Calculated properties

Q: What does harmonic transition-state theory on r2SCAN+rVV10//rev-vdW-DF2 give for CH3CH2I* → C2H5* + I* on Mo(110) precovered with 2.7 CH2CHCH2/nm² (simulation cell of 1.12 nm² in the surface plane) (remark: the same calculation in rev-vdW-DF2 missed its lab check on clean surfaces' barriers; any barrier to entering the layer is left out)?
A: The log10 of the reaction probability per collision from the gas (300 °C, if the layer doesn't block it) is 0.0.